Computed values

Task: estimate the TASK result for trigonal yttrium scandium copper oxide (YScCu2O4) [P-3m1] (remark: doubtful).
Answer: hole effective mass (harmonic mean over directions) 6.168 mₑ